{"formula": "cubic Rb", "sg": "Im-3m", "xc": "PBE", "density of states within about 0.2 eV of the Fermi level [states/eV per atom]": 0.903, "mean Fermi velocity [10⁵ m/s]": 7.339, "Drude plasma energy (mean over directions) [eV]": 3.739, "resistivity times mean free path, ρλ (mean over directions) [10⁻¹⁶ Ω m²]": 25.67, "measured": "plasma energy 3.65 eV (from optical plasma edge, core polarisation neglected)"}
{"formula": "cubic Co3Nb", "sg": "Pm-3m", "case": "constrained to the NbRu3 lattice", "xc": "PBE", "density of states within about 0.2 eV of the Fermi level [states/eV per atom]": 1.023, "mean Fermi velocity [10⁵ m/s]": 2.076, "spin polarisation near the Fermi level [%]": -90.92, "largest spin moment on one atom [μB]": 0.845}
{"formula": "trigonal MoNbTaP3", "sg": "P3m1", "xc": "PBEsol", "density of states within about 0.2 eV of the Fermi level [states/eV per atom]": 0.378, "Drude plasma energy (mean over directions) [eV]": 3.478, "Drude plasma energy (in the basal plane) [eV]": 3.523, "Drude plasma energy (along c) [eV]": 3.386, "resistivity times mean free path, ρλ (mean over directions) [10⁻¹⁶ Ω m²]": 18.05, "resistivity times mean free path, ρλ (in the basal plane) [10⁻¹⁶ Ω m²]": 16.53}
{"formula": "cubic NaSb", "sg": "Fd-3m", "xc": "LDA+SOC", "density of states within about 0.2 eV of the Fermi level [states/eV per atom]": 0.519}
{"formula": "TiNbGe2Si2", "sg": "F222", "case": "+1% uniaxial strain along [010]", "xc": "revPBE", "density of states within about 0.2 eV of the Fermi level [states/eV per atom]": 0.281}
{"formula": "NaLiFe2P2", "sg": "P4mm", "case": "+1% biaxial strain in the (001) plane, other dimensions held", "xc": "SCAN", "density of states within about 0.2 eV of the Fermi level [states/eV per atom]": 0.393}
{"formula": "rhombohedral FeCo", "sg": "R-3m", "xc": "PBEsol", "density of states within about 0.2 eV of the Fermi level [states/eV per atom]": 1.419, "mean Fermi velocity [10⁵ m/s]": 2.685, "spin polarisation near the Fermi level [%]": -11.77, "largest spin moment on one atom [μB]": 2.161, "energy relative to the C2/m structure [meV/atom]": 68.13, "measured": "FeCo (ordered CsCl type, Pm-3m): ordered moment 3.05 μB (for Fe, approximate)"}
{"formula": "rhombohedral VLiO2", "sg": "R3m", "xc": "r²SCAN+rVV10", "remark": "doubtful", "density of states within about 0.2 eV of the Fermi level [states/eV per atom]": 0.528, "mean Fermi velocity [10⁵ m/s]": 2.777}
{"formula": "cubic Al2Li", "sg": "Fm-3m", "xc": "RPBE", "density of states within about 0.2 eV of the Fermi level [states/eV per atom]": 0.389, "mean Fermi velocity [10⁵ m/s]": 10.82}
{"formula": "tetragonal AlFeLa2O6", "sg": "P4/mmm", "case": "at 10 gigapascals", "xc": "PBE", "density of states within about 0.2 eV of the Fermi level [states/eV per atom]": 0.248, "spin polarisation near the Fermi level [%]": -57.63}
{"formula": "hexagonal NbHfN2", "sg": "P-6m2", "case": "constrained to the HfMoN2 lattice", "xc": "LDA", "density of states within about 0.2 eV of the Fermi level [states/eV per atom]": 0.484, "mean Fermi velocity [10⁵ m/s]": 5.498}
{"formula": "trigonal In2NP", "sg": "P3m1", "case": "(10-10)-plane biaxial strain: -0.8%", "xc": "LDA", "density of states within about 0.2 eV of the Fermi level [states/eV per atom]": 0.119, "energy relative to the unstrained cell [meV/atom]": 1.160, "mean in-plane stress, positive in tension [GPa]": -1.208}
{"formula": "orthorhombic SnGeSe4", "sg": "Cmmm", "xc": "TPSS", "density of states within about 0.2 eV of the Fermi level [states/eV per atom]": 0.406}
{"formula": "monoclinic SnNbS4", "sg": "C2/m", "case": "(100)-plane biaxial strain: +1.6%", "xc": "PBE+D3(BJ)", "density of states within about 0.2 eV of the Fermi level [states/eV per atom]": 0.400, "energy relative to the unstrained cell [meV/atom]": 4.191, "mean in-plane stress, positive in tension [GPa]": 2.043}
{"formula": "monoclinic Nb2TaN3", "sg": "Cm", "xc": "LDA", "density of states within about 0.2 eV of the Fermi level [states/eV per atom]": 0.089}
{"formula": "tetragonal NiSnPF", "sg": "P4/mmm", "xc": "PBE", "density of states within about 0.2 eV of the Fermi level [states/eV per atom]": 1.068, "mean Fermi velocity [10⁵ m/s]": 2.319, "spin polarisation near the Fermi level [%]": -79.55, "largest spin moment on one atom [μB]": 0.715}
{"formula": "trigonal W3NbCN3", "sg": "P3m1", "case": "constrained to the VW3CN3 lattice", "xc": "r2SCAN", "density of states within about 0.2 eV of the Fermi level [states/eV per atom]": 0.343}
{"formula": "monoclinic Ni3PtGeSi3", "sg": "Pm", "case": "-3% uniaxial strain parallel to [100]", "xc": "LDA", "density of states within about 0.2 eV of the Fermi level [states/eV per atom]": 0.319, "uniaxial stress, positive in tension [GPa]": -5.636}
{"formula": "MnFeTe2", "case": "sheet, -1% uniaxial strain in its plane, at right angles to a shortest lattice vector", "xc": "PBEsol", "density of states within about 0.2 eV of the Fermi level [states/eV per atom]": 0.613, "spin polarisation near the Fermi level [%]": 51.25, "largest spin moment on one atom [μB]": 2.082, "energy relative to the unstrained cell [meV/atom]": 0.085, "uniaxial stress, positive in tension [N/m]": -0.050}
{"formula": "auricupride (Cu3Au)", "xc": "PBE", "density of states within about 0.2 eV of the Fermi level [states/eV per atom]": 0.294, "mean Fermi velocity [10⁵ m/s]": 8.524}
{"formula": "FePtPdNi", "sg": "Pmmm", "case": "+1.5% biaxial strain in the (010) plane, other dimensions held", "xc": "LDA", "density of states within about 0.2 eV of the Fermi level [states/eV per atom]": 0.952, "mean Fermi velocity [10⁵ m/s]": 3.034, "spin polarisation near the Fermi level [%]": -57.54, "largest spin moment on one atom [μB]": 3.146, "energy relative to the unstrained cell [meV/atom]": 9.014, "mean in-plane stress, positive in tension [GPa]": 7.385}
{"formula": "bct In", "xc": "SCAN", "density of states within about 0.2 eV of the Fermi level [states/eV per atom]": 0.422, "mean Fermi velocity [10⁵ m/s]": 15.84}
{"formula": "Ta2W3Re", "sg": "Cmm2", "xc": "RPBE", "density of states within about 0.2 eV of the Fermi level [states/eV per atom]": 0.525}
{"formula": "rock-salt LuS", "sg": "Fm-3m", "xc": "PBE", "density of states within about 0.2 eV of the Fermi level [states/eV per atom]": 0.432, "mean Fermi velocity [10⁵ m/s]": 9.044, "Drude plasma energy (mean over directions) [eV]": 7.106, "resistivity times mean free path, ρλ (mean over directions) [10⁻¹⁶ Ω m²]": 9.587}
{"formula": "tetragonal Zn6MnV", "sg": "P4/mmm", "xc": "AM05", "remark": "doubtful", "density of states within about 0.2 eV of the Fermi level [states/eV per atom]": 0.415, "spin polarisation near the Fermi level [%]": -6.54, "largest spin moment on one atom [μB]": 2.507}
{"formula": "rhombohedral B2NSb", "sg": "R3m", "xc": "PBEsol", "density of states within about 0.2 eV of the Fermi level [states/eV per atom]": 0.198, "mean Fermi velocity [10⁵ m/s]": 4.308}
{"formula": "L12 TiPt3", "sg": "Pm-3m", "case": "+1% biaxial strain in the (110) plane", "xc": "LDA", "remark": "doubtful: the k-mesh, or the interpolation on it, may be too coarse", "density of states within about 0.2 eV of the Fermi level [states/eV per atom]": 0.368}
{"formula": "hexagonal SbTaAs2I2", "sg": "P-6m2", "xc": "PBEsol", "density of states within about 0.2 eV of the Fermi level [states/eV per atom]": 0.722}
{"formula": "tetragonal Al2NiRu", "sg": "P4/mmm", "case": "strained +4.5% in shear between [100] and [001]", "xc": "PBEsol", "density of states within about 0.2 eV of the Fermi level [states/eV per atom]": 0.344, "mean Fermi velocity [10⁵ m/s]": 5.349, "energy relative to the unstrained cell [meV/atom]": 9.104, "shear stress [GPa]": 5.170}
{"formula": "MnVSi2", "sg": "P21", "xc": "PBE", "density of states within about 0.2 eV of the Fermi level [states/eV per atom]": 0.744, "spin polarisation near the Fermi level [%]": 4.94, "largest spin moment on one atom [μB]": 0.881}
{"formula": "AgIn", "sg": "P4/mmm", "xc": "r2SCAN", "density of states within about 0.2 eV of the Fermi level [states/eV per atom]": 0.328, "mean Fermi velocity [10⁵ m/s]": 12.25}
{"formula": "Ag", "xc": "PBE", "remark": "doubtful", "density of states within about 0.2 eV of the Fermi level [states/eV per atom]": 0.263}